Simulation summary

Formula & Space group & Method & Result \\
\hline
C$_{12}$H$_{9}$Cl$_{3}$N$_{2}$Sn & #2 & r2SCAN+rVV10 & electron effective mass at 8° from [111] 6.7 mₑ; electron effective mass at 16° from [1$\bar{1}$0] 19 mₑ; electron effective mass at 14° from [11$\bar{1}$] 37 mₑ \\
Rb$_{5}$PSe$_{4}$F$_{2}$ & #38 & r2SCAN+rVV10 & conduction-band effective mass along a 0.56 mₑ; effective mass of electrons along the crystallographic b axis 1.1 mₑ; electron effective mass m$_{e}$* along the c direction 2.0 mₑ \\
KGeNbO$_{5}$ & #15 & DFT (r2SCAN) & effective electron mass at 2° to the c direction 0.61 mₑ; effective mass of electrons along the crystallographic b axis 1.9 mₑ; effective electron mass at 2° to the a* axis 3.3 mₑ \\
CsMn$_{3}$O$_{6}$ & #5 & r2SCAN+U & effective mass of electrons along the crystallographic b axis 1.7 mₑ; conduction-band effective mass along a 2.2 mₑ; out-of-plane (⊥ ab) electron effective mass m* 35 mₑ \\